Compound  Space group  Method  Result
KAsO₃  Pbcn  DFT (r2SCAN)  formation energy per atom -1.67 eV/atom
CsAl(NH₂)₄  P4/n  r²SCAN+rVV10  bulk/shear modulus ratio 1.64; speed of sound (longitudinal) 3.70 km s⁻¹; transverse speed of sound 2.14 km s⁻¹; Debye velocity 2.38 km s⁻¹; ΘD 327 K; amorphous limit of the lattice thermal conductivity 0.95 W m-1 K-1
Sc₄FeAl₃  P4/mmm  DFT (r2SCAN)  on-site magnetic moment m_Fe 2.25 μB
BiPd6O8  Fm-3m  DFT (r2SCAN)  Bi 6s orbital occupancy per atom 1.7; occupied Bi 6s band center relative to the Fermi level -9.36 eV; Bi 6p orbital occupancy per atom 1.2; occupied Bi 6p band center relative to the Fermi level -5.49 eV; Pd 4d orbital occupancy per atom 8.5; occupied Pd 4d band center relative to the Fermi level -2.84 eV
Ca₃Pd₂In₃  P6̄2m  DFT (r2SCAN)  average QTAIM charge of Ca 1.35 e; average QTAIM charge of Pd -1.27 e; average QTAIM charge of In -0.51 e
RbCrP₂Se₄S₃  C2  r²SCAN+rVV10  Rb 4p orbital occupancy per atom 6.0; band center ε_4p − E_VBM of occupied Rb states -10.51 eV; Cr 3d orbital occupancy per atom 4.7; band center ε_3d − E_VBM of occupied Cr states -1.80 eV; P 3p orbital occupancy per atom 2.9; Se 4p orbital occupancy per atom 4.5
Y2SbSe  Pmmn  r²SCAN+rVV10  11 component of the elastic stiffness tensor in Voigt notation 130 GPa; 12 component of the elastic stiffness tensor in Voigt notation 19.5 GPa; 13 component of the elastic stiffness tensor in Voigt notation 71.2 GPa; 22 component of the elastic stiffness tensor in Voigt notation 183 GPa; 23 component of the elastic stiffness tensor in Voigt notation 19.1 GPa; 33 component of the elastic stiffness tensor in Voigt notation 133 GPa
Na₂Pb₃CeSe₆  C2/m  r²SCAN+rVV10  Pb 6s orbital occupancy per atom 1.9; band center ε_6s − E_VBM of occupied Pb states -6.99 eV; Pb 6p orbital occupancy per atom 1.6; Ce 5d orbital occupancy per atom 2.1; Ce 4f orbital occupancy per atom 1.1; band center ε_4f − E_VBM of occupied Ce states -0.91 eV
BaAg₂SnTe₃S  P1  r²SCAN+rVV10  45 component of the elastic stiffness tensor in Voigt notation 2.3 GPa; 46 component of the elastic stiffness tensor in Voigt notation 3.4 GPa; 56 component of the elastic stiffness tensor in Voigt notation -2.3 GPa
Li4CrW2SbO12  P1  hybrid DFT (HSE06)  magnitude of the largest Cr magnetic moment within atomic spheres 2.41 μB
NaCdScF₆  P4₂nm  DFT (r2SCAN)  Sc-site Vzz 1.97 ×10²¹ V/m²; Sc-site field-gradient asymmetry parameter 0.72; abs(CQ) for Sc 10.5 MHz; position of the highest-frequency peak in the scandium NQR spectrum 2.12 MHz
MgIn2Se4  Fd-3m  r²SCAN+rVV10  bulk modulus B0 61 GPa